DFT results

Formula	Case	Functional	Remark	Isotropic ⁶⁷Zn hyperfine coupling [MHz]	Principal ⁶⁷Zn hyperfine value (smallest in size) [MHz]	Principal ⁶⁷Zn hyperfine value (middle in size) [MHz]	Principal ⁶⁷Zn hyperfine value (largest in size) [MHz]
a-InGaZnO4 (cooling rate 3 K/ps)	Zn atom (neighbours O at 1.87, 1.96 and 1.98 Å; nearest metal Ga at 2.78 Å; 1.92 Å from the defect) at an O vacancy (charge +1; the missing O was bonded to 2 In and 1 Zn; nearest metals Zn at 1.9 Å, In at 2.0 Å, In at 2.0 Å, Ga at 3.3 Å and Zn at 3.6 Å)	DFT-r2SCAN	not checked against measurements; a learned potential made the glass; the isotropic part lacks core polarization; this form is never the stable one in HSE06	71.4	64.9	68.8	80.5